First-principles data

Calculations on the (110) surface of MoPtPd in Imm2, no. 44 (slab thickness = 11.2 Å) with HISS yield a density of states within about 0.2 eV of the Fermi energy of 0.552 states/eV per atom.

With HSE06, we obtain for the (001) surface of Mn$_{4}$GeS$_{8}$ in F$\bar{4}$3m, no. 216 (slab thickness = 13.9 Å) a density of states within about 0.2 eV of the Fermi energy of 0.290 states/eV per atom, an electron spin polarization in an energy window around E$_{F}$ of 91.06 % and a max. atomic spin moment m$_{s}$ of 4.068 μB.

Calculations on the (110) surface of CsFe$_{2}$Se$_{3}$ in Cmcm, no. 63 (slab thickness = 22.1 Å) with PBEsol yield a density of states within about 0.2 eV of the Fermi energy of 0.553 states/eV per atom, an electron spin polarization in an energy window around E$_{F}$ of -26.05 % and a max. atomic spin moment m$_{s}$ of 0.926 μB.

Calculations on the (11$\bar{2}$0) surface of BaLaZn$_{2}$Si$_{2}$ in P$\bar{3}$m1, no. 164 (slab thickness = 6.4 Å) with r2SCAN+SOC (remark: doubtful) yield a density of states within about 0.2 eV of the Fermi energy of 0.517 states/eV per atom.

With HSE06, we obtain for the (100) surface of LaIr$_{2}$GaGe in P4/nmm, no. 129 (slab thickness = 6.3 Å) a density of states within about 0.2 eV of the Fermi energy of 0.426 states/eV per atom.

Calculations on a (001)-cut slab of Ca$_{3}$InGa (~8 Å slab cut parallel to the {110} planes of the tetragonal parent structure) with LDA yield a density of states within about 0.2 eV of the Fermi energy of 0.814 states/eV per atom.

With EV93, we obtain for the (010) surface of Nb$_{4}$W$_{3}$ in Cm, no. 8 (slab thickness = 4.8 Å) a density of states within about 0.2 eV of the Fermi energy of 1.034 states/eV per atom.

With r²SCAN, we obtain for La$_{3}$In$_{2}$Ge in P$\bar{3}$m1, no. 164 a density of states within about 0.2 eV of the Fermi energy of 0.465 states/eV per atom.

With r²SCAN, we obtain for the (100) surface of TaNb$_{6}$Mo$_{2}$ in C2/m, no. 12 (slab thickness = 19.5 Å) a density of states within about 0.2 eV of the Fermi energy of 1.009 states/eV per atom.

With r2SCAN+D4+SOC, we obtain for La$_{3}$Cu$_{2}$Zn in P4/mmm, no. 123 a density of states within about 0.2 eV of the Fermi energy of 0.876 states/eV per atom.

With r²SCAN, we obtain for the (110) surface of MnRu$_{2}$Sn in Fm$\bar{3}$m, no. 225 (slab thickness = 6.5 Å) (remark: not the ground state) a density of states within about 0.2 eV of the Fermi energy of 0.895 states/eV per atom and a max. atomic spin moment m$_{s}$ of 4.051 μB.

With r²SCAN, we obtain for the (100) surface of BaZn$_{2}$AlGe in I4mm, no. 107 (slab thickness = 13.3 Å) a density of states within about 0.2 eV of the Fermi energy of 0.361 states/eV per atom.

Calculations on BaIrRhB2 in I-4m2 with MS-B86bl yield a density of states within about 0.2 eV of the Fermi energy of 0.225 states/eV per atom.

Calculations on the (100) surface of Hf$_{4}$RhPd in Cmmm, no. 65 (slab thickness = 9.2 Å) with HISS yield a density of states within about 0.2 eV of the Fermi energy of 0.485 states/eV per atom.

Calculations on Sc2NiAs in Amm2 with LDA yield a density of states within about 0.2 eV of the Fermi energy of 0.704 states/eV per atom and a mean Fermi velocity ⟨v$_{F}$⟩ of 2.510 10⁵ m/s.

Calculations on the (111) surface of Pd2P in Fm-3m (13.0 Å film) with PBEsol (remark: doubtful) yield a density of states within about 0.2 eV of the Fermi energy of 0.654 states/eV per atom.

With HSE06, we obtain for the (110) surface of Y5Bi4Se in I4/m (13.7 Å film) a density of states within about 0.2 eV of the Fermi energy of 0.221 states/eV per atom.

Calculations on NaCl-type neptunium nitride with LDA yield a density of states within about 0.2 eV of the Fermi energy of 2.013 states/eV per atom, a mean Fermi velocity ⟨v$_{F}$⟩ of 1.621 10⁵ m/s, an electron spin polarization in an energy window around E$_{F}$ of 70.04 % and a max. atomic spin moment m$_{s}$ of 2.214 μB. In experiments on NpN (Fm-3m), the ordered moment is 1.4 μB (for Np).

With PBEsol, we obtain for the (110) surface of ScTiCo2 in P4/mmm (6.3 Å film) a density of states within about 0.2 eV of the Fermi energy of 0.821 states/eV per atom and a max. atomic spin moment m$_{s}$ of 0.000 μB.

Calculations on the (100) surface of YPt$_{2}$Cu$_{2}$ in I4/mmm, no. 139 (slab thickness = 5.6 Å) with PBEsol (remark: doubtful) yield a density of states within about 0.2 eV of the Fermi energy of 0.375 states/eV per atom.

Calculations on a (001)-cut slab of Ra$_{2}$AuO$_{3}$ (around 13 Å in thickness, indices relative to the ordered structure's axes) with TM yield a density of states within about 0.2 eV of the Fermi energy of 0.087 states/eV per atom.

With PBEsol, we obtain for the (101) surface of IrCoGe4 in P4/mmm (10.0 Å film) a density of states within about 0.2 eV of the Fermi energy of 0.672 states/eV per atom.

Calculations on Hf$_{2}$IrSi$_{2}$ in P4/mbm, no. 127 with optPBE-vdW yield a density of states within about 0.2 eV of the Fermi energy of 0.408 states/eV per atom.

Calculations on the (101) surface of Hf$_{4}$CuP in P4/mcc, no. 124 (slab thickness = 8.1 Å) with r²SCAN yield a density of states within about 0.2 eV of the Fermi energy of 0.801 states/eV per atom.

Calculations on the (11-20) surface of W2TiSiC4 in P3m1 (6.4 Å film) with LDA (remark: doubtful: the cells may differ in a second way, such as a distortion that only some of them made, so their differences needn't come from the stated change) yield a density of states within about 0.2 eV of the Fermi energy of 0.315 states/eV per atom.

Calculations on WIr$_{3}$ in Pm$\bar{3}$m, no. 221 with SOGGA yield a density of states within about 0.2 eV of the Fermi energy of 0.676 states/eV per atom and a mean Fermi velocity ⟨v$_{F}$⟩ of 4.698 10⁵ m/s.

Calculations on HfZrCu3 in Cmcm with HSE06 yield a density of states within about 0.2 eV of the Fermi energy of 0.517 states/eV per atom.

With PBEsol, we obtain for the (101) surface of Nb$_{5}$Cr$_{4}$Fe in P4/mmm, no. 123 (slab thickness = 6.0 Å) a density of states within about 0.2 eV of the Fermi energy of 1.050 states/eV per atom, an electron spin polarization in an energy window around E$_{F}$ of 2.08 % and a max. atomic spin moment m$_{s}$ of 3.009 μB.

Calculations on the (10$\bar{1}$0) surface of HfZr$_{2}$ in P6/mmm, no. 191 (slab thickness = 4.3 Å) with PBEsol yield a density of states within about 0.2 eV of the Fermi energy of 1.795 states/eV per atom.

With MGGAC, we obtain for the (100) surface of ZrRhAu in I4mm, no. 107 (slab thickness = 8.5 Å) a density of states within about 0.2 eV of the Fermi energy of 0.612 states/eV per atom.

With HSE06, we obtain for the (110) surface of W$_{2}$IrPt in P4/mmm, no. 123 (slab thickness = 7.7 Å) a density of states within about 0.2 eV of the Fermi energy of 0.467 states/eV per atom.

Calculations on the (110) surface of Fe$_{5}$Co$_{4}$Pd in P4/m, no. 83 (slab thickness = 9.0 Å) with PBEsol yield a density of states within about 0.2 eV of the Fermi energy of 0.825 states/eV per atom, an electron spin polarization in an energy window around E$_{F}$ of -61.78 % and a max. atomic spin moment m$_{s}$ of 3.053 μB.